Computed values

[DFT-r2SCAN] GeHfO3 in R3m: volume = 13.9 Å³/atom
[PET-MAD-S 1.6+D3(BJ) (machine-learned potential)] Bi4P2Se3 in P-3m1: volume = 26.7 Å³/atom
[vdW-DF2] In4GaAs5 in Imm2, -3% uniaxial strain along [100]: energy relative to the unstrained cell = 5.574 meV/atom, uniaxial stress, positive in tension = -1.922 GPa
[mBEEF] In4P3Sb in Pmm2: computed band gap = 0.24 eV
[DFT-PBEsol] Na3H2At in I4/mmm, -1% biaxial strain in the (001) plane: lowest optical phonon at the zone centre (negative if imaginary) = 60.97 cm⁻¹, mean electronic relative permittivity = 3.860, long-wavelength refractive index (mean over directions) = 1.965, birefringence (extraordinary less ordinary index) = 0.020
[PET-OMAD-S (machine-learned potential)] Zr2TaRu6In3 in Cmmm: lowest optical phonon at the zone centre (negative if imaginary) = 102.8 cm⁻¹
[DFT-HSE06] Mg2Sc2Cu3Zn in P-4m2: volume = 16.8 Å³/atom
[DFT-HSE06] Sc2Ge in P63/mmc: computed band gap = 0.00 eV
[M06-HF] In7AlP8 in F-43m, cell parameters taken from In7AlAs8: computed band gap = 5.26 eV
[DFT-HSE06] TiAgGa in Amm2, cell parameters taken from ScAgGa: density of states within about 0.4 eV of the Fermi level = 0.598 states/eV per atom
[DFT-r2SCAN] Ga2Al4P5As in P3m1: mean electron effective mass = 0.35 m_e
[DFT-r2SCAN] RbBeCl3 in Cmc2_1: mean electron effective mass = 0.46 m_e
[PET-MAD-S 1.6 (machine-learned potential)] LiPbF3 in R3m: volume = 12.2 Å³/atom
[DFT-r2SCAN] YRhH6 in R-3m: density = 5.008 g/cm³, mean distance to the nearest neighbour = 1.731 Å, lattice constant a = 4.421 Å, lattice constant c = 11.62 Å, mean distance from the Y site to its 12 nearest neighbours = 2.435 Å
[CHGNet 0.3.0+D3(BJ) (machine-learned potential)] TaNO in C2/m, biaxially strained by -2.4% in the (001) plane, cell otherwise fixed: energy relative to the unstrained cell = 22.70 meV/atom, mean in-plane stress, positive in tension = -11.96 GPa
[DFT-PBEsol] BaMgSiSn2 in I-4m2, on the lattice of BaMgGaSn2: density of states within about 0.2 eV of the Fermi level = 0.326 states/eV per atom